We ran GGA-PBEsol on VB2 (space group R-3m) (on the lattice of CrB2) and found that its density of states within about 0.2 eV of the Fermi energy is 0.165 states/eV per atom. We ran GGA-PBEsol on rhombohedral YNiAuZn (space group R3m) (biaxially strained by +2.25% in the (0001) plane) and found that its density of states within about 0.2 eV of the Fermi energy is 0.570 states/eV per atom, its average band velocity magnitude at E_F is 5.326 10⁵ m/s, its energy difference ΔE with respect to the unstrained lattice is 9.067 meV/atom and its half-trace of the in-plane stress tensor (compression negative) is 3.487 GPa. We ran DFT-LDA on tetragonal Pd3Zn (space group I4/mmm) and found that its density of states within about 0.2 eV of the Fermi energy is 0.850 states/eV per atom and its average band velocity magnitude at E_F is 2.839 10⁵ m/s. We ran r2SCAN+SOC on orthorhombic Mg2GaSi (space group Amm2) (-2.25% axial strain along [100] at fixed cross-section) and found that its density of states within about 0.2 eV of the Fermi energy is 0.163 states/eV per atom, its average band velocity magnitude at E_F is 10.07 10⁵ m/s, its energy difference ΔE with respect to the unstrained lattice is 4.442 meV/atom and its uniaxial stress (tension positive) is -3.422 GPa. We ran mBEEF on Ag5InO4 (space group P2/m) and found that its density of states within about 0.2 eV of the Fermi energy is 0.362 states/eV per atom. When hexagonal Ag5Sn (space group P-62m) (biaxially strained by +2% in the (0001) plane) is calculated with vdW-DF-cx, the density of states within about 0.2 eV of the Fermi energy is 0.330 states/eV per atom. We ran GGA-PBEsol on cubic RuAu3 (space group Pm-3m) (remark: doubtful) and found that its density of states within about 0.2 eV of the Fermi energy is 1.446 states/eV per atom. We ran GGA-PBEsol on tetragonal Mg3GaN3 (space group P4/mmm) and found that its density of states within about 0.2 eV of the Fermi energy is 0.304 states/eV per atom, its Voigt–Reuss–Hill shear modulus is 50.67 GPa, its Young's modulus (Voigt–Reuss–Hill average) is 130.9 GPa, its C11 is 191.8 GPa, its C12 is 63.58 GPa and its C13 is 45.77 GPa.